{"formula": "Si", "case": "vacancy–Zn defect pair (Va_Si–Zn_Si), charge -1, spin 1/2, about Cs symmetry, nucleus: Si with 4 Si at 2.35 to 2.36 Å, 8.74 Å from the atom with the most spin, mean of 2 alike", "xc": "r2SCAN on HSE06 geometries", "Voronoi spin population of the atom [electrons]": 0.020}